formula, system, functional, remark, shortest H-W bond length between adsorbate and surface [angstrom], largest change in Co-C bond length on adsorption [angstrom], maximum adsorption-induced Co–Co bond length change [angstrom]
CCTBA/clean W(110), "coverage 0.67 per nm², intact", r2SCAN+rVV10, "partly dissociated, with a bond stretched by over 18%", 2.15, 2.444, 0.437